Within r²SCAN with HSE06 band edges, Re on Al's site in Al8SbAs7 (F-43m) (an ordered alloy, on the 16e site with 3 As + 1 Sb neighbours at a mean 2.49 Å) (remark: such peaks were too low in GaN) is found to have a luminescence peak if a centre of charge +1 captures an electron radiatively of 0.79 eV.

Ni on Dy's site in Dy2O3 (Ia-3) (on the 8a site with 6 O neighbours at a mean 2.28 Å) was studied in r²SCAN with HSE06 band edges (remark: a charge may not be stable; such peaks were too low in GaN; this method missed its lab check on levels), where its luminescence peak if a centre of charge 0 captures an electron radiatively equals 2.43 eV.

A Li-on-Al substitution in ordered AlSb₀.₇₅As₀.₂₅ (P4̄3m) (an ordered alloy) was studied in r²SCAN+rVV10 with HSE06 band edges (remark: such peaks were too low in GaN), where its luminescence peak if a centre of charge -1 captures an electron radiatively equals 0.66 eV.

Within r²SCAN with HSE06 band edges, Mn on B's site in cubic BAs (F-43m) (remark: such peaks were too low in GaN; this method missed its lab check on levels) is found to have a free-to-bound emission peak (radiative hole capture, initial q = -1) of 0.86 eV.

Ni in an interstitial position in ordered Mg₀.₅Zn₀.₅Se (P4̄m2) (an ordered alloy) was studied in r²SCAN+rVV10 with HSE06 band edges (remark: a lower state may be missing; such peaks were too low in GaN), where its free-to-bound emission peak (radiative hole capture, initial q = 0) equals 1.36 eV.

Within r²SCAN with HSE06 band edges, a Nb-on-In substitution in ordered In₀.₅Al₀.₅P (P4̄m2) (remark: such peaks were too low in GaN) is found to have a luminescence peak if a centre of charge +1 captures an electron radiatively of 1.18 eV.